DFT results

1. Ti4IrCu, thin film exposing the (110) face, with a thickness of about 8 Å: HSE06 hybrid DFT electron work function 4.12 eV